1. Al5As2Sb3 in R-3m: PBEsol D(E) averaged from about 0.2 eV below to about 0.2 eV above EF 0.408 states/eV per atom
2. Mn2ScSi2 in I4/mmm, on the lattice of DyMn2Si2: r2SCAN D(E) averaged from about 0.2 eV below to about 0.2 eV above EF 0.621 states/eV per atom, degree of spin polarisation around EF -16.06 %, maximum spin magnetic moment on a single atom 2.551 Bohr magnetons